{"formula": "Sn2Te5", "sg": "C2/m", "case": "(010) surface, 4.3 Å film", "xc": "DFT-HSE06", "calculated electronic band gap [eV]": 1.61}
{"formula": "SrAuSbTe3", "sg": "P21/m", "case": "(010) surface, 8.8 Å film", "xc": "DFT-PBEsol", "calculated electronic band gap [eV]": 0.85}